formula  space group  system  functional  remark  result  lab value
Hf₅Nb₃  C2/m, #12  -  r²SCAN  -  net magnetization 0.00 μB per atom  -
(110) Li₃Be₂(PO₄)F₄ surface  I4̄, #82  -  r²SCAN  -  surface formation energy 0.68 J m⁻²  -
Ca₄BiSbTe  I2₁2₁2₁, #24  -  optB86b-vdW  -  average volume per atom 30.3 A^3/atom  -
Mg₂RuO₄  P4₁22, #91  -  r²SCAN  -  largest local moment 1.22 Bohr magnetons; magnetization 0.00 T; lowest energy among non-FM spin configurations, referenced to FM -3 meV per magnetic atom  -
Na2NiScO4  P-1  double counting: following, bands: r2scan, kelvin: 600  r2SCAN+DMFT at 600 K, paramagnetic  -  maximum single-axis long-lived local moment of the paramagnetic phase from DMFT 1.00 Bohr magnetons; largest single-axis instantaneous local moment from dynamical mean-field theory 1.33 Bohr magnetons  -
(100) VW₄Si₃ surface  I4/mcm, #140  -  r²SCAN  -  E_vac − E_F 4.22 eV  -
Lu₂CuFeO₅  P6̄m2, #187  -  r2SCAN+U  -  mass per unit volume 7.66 g/cm3; formation energy with respect to competing phases 23 meV atom⁻¹  -
Sm₄EuNi₃C  Pmmm, #47  -  r²SCAN  -  mass per unit volume 7.20 g/cm3; formation energy with respect to competing phases 106 meV atom⁻¹; N(E_F) 0.59 per eV per atom  -
(112̄0) NbRu₃SnSb₃ surface  R3, #146  -  r2SCAN+rVV10  -  surface formation energy 1.02 J m⁻²  -
MnAl₂BO₆  Pnma, #62  -  HSE06  -  average volume per atom 8.7 A^3/atom  -
W₂O₅I₂  C2/c, #15  -  r2SCANh  -  heat of formation -1.73 eV per atom  -
CaMn₂Co₅  P4/nmm, #129  -  r²SCAN  the magnetic order is undecided  net magnetization 1.86 μB per atom  -
Cd3MnFe4Ga4S16  P1  -  r²SCAN  -  mass per unit volume 3.72 g/cm3; formation energy with respect to competing phases 25 meV atom⁻¹; E_coh 3.72 eV per atom  -
Li₂CuO₂  Immm, #71  -  r2SCAN+U+rVV10  -  mass per unit volume 3.78 g/cm3; formation energy with respect to competing phases -44 meV atom⁻¹  density = 3.68 g/cm³ (single crystal, X-ray diffraction)
NiSc3O6  R-3  -  r2SCAN+U  -  heat of formation -3.15 eV per atom  -
LiMgSc₃V₂N₆  R3m, #160  double counting: fixed, bands: r2scan, kelvin: 600  r2SCAN+DMFT at 600 K with a fixed double counting  -  magnetic-ion contribution to the states at the poorer edge of the DMFT gap (0 if there is no gap or a wide band sets it) 0.00 %  -
VPdCuP₂  Pmm2, #25  -  r2SCAN+rVV10  -  heat of formation -0.40 eV per atom  -
VCrZn  P4/nmm, #129  -  r²SCAN  -  largest local moment 2.76 Bohr magnetons; magnetization 0.00 T; spin polarization ratio at the Fermi energy (absolute value) 0.00 %  -
Cr₂GeO₅  Pmmn, #59  -  r2SCAN+U  -  mass per unit volume 4.96 g/cm3; formation energy with respect to competing phases 24 meV atom⁻¹  -
SrMo₂O₄  P1, #1  -  r²SCAN  -  net magnetization 0.00 μB per atom  -
YCrS₃  R3c, #161  -  r²SCAN  -  heat of formation -1.62 eV per atom  -
CrThS₃  Pnma, #62  -  r2SCAN+rVV10  -  average volume per atom 20.5 A^3/atom  -
EuNi₃N₃  P4/nmm, #129  -  r²SCAN  the magnetic order is undecided  net magnetization 0.67 μB per atom  -
AgHg₂GaTe₄  I4̄2m, #121  -  r2SCAN+rVV10  -  mass per unit volume 6.98 g/cm3; formation energy with respect to competing phases 3 meV atom⁻¹; E_coh 2.44 eV per atom  -
(011) Y₁₂FeCo₄Pb surface  Immm, #71  -  r²SCAN  -  E_vac − E_F 3.24 eV  -
rock-salt CaTe  Fm-3m  -  r²SCAN  -  net magnetization 0.00 μB per atom  -
Ag₅TiS₄  P1̄, #2  -  r2SCAN+rVV10  -  heat of formation -0.47 eV per atom  -
Cr₂CoNi₂Be₂₀Al₅  I4̄m2, #119  -  r²SCAN  -  shear modulus 148.1 GPa; Young's modulus E 330 GPa  -
cotunnite SrF₂  -  -  HSE06  -  calculated smallest direct gap 9.42 eV  -
AlTa₃N₆  C2/m, #12  -  r2SCAN+rVV10  -  average volume per atom 12.1 A^3/atom  -
ordered W₀.₅Mo₀.₅CrC₂  R3̄m, #166  -  r²SCAN  -  compression modulus 298 GPa  -
Na₂Se₂O₇  C2/c, #15  -  HSE06  -  calculated bandgap 5.25 eV  -